First-principles data

cubic Ac₃Cu₃Sb₄ (space group I4̄3d, No. 220) | r2SCAN | calculated electronic band gap: 0.51 eV
rhombohedral RbAs₄O₆Br (space group R3m, No. 160) | r2SCAN+rVV10 | calculated electronic band gap: 3.62 eV
Ba2NBr (space group R-3m) | DD-r2SCANH with spin-orbit coupling | calculated electronic band gap: 2.44 eV
YGaTe (space group P-3m1) | r2SCAN | calculated electronic band gap: 0.00 eV